PET-MAD-S 1.6 (machine-learned potential) run on As2La4NbTe in P2/m, with the lattice vectors of La4SbAs2Te finished: shear modulus (Hill average) = 20.57 GPa, Young's modulus (Hill average) = 52.76 GPa, Poisson's ratio (Hill average) = 0.282, longitudinal speed of sound in a polycrystal = 3.363 km/s, transverse speed of sound in a polycrystal = 1.852 km/s, elastic Debye temperature = 193.5 K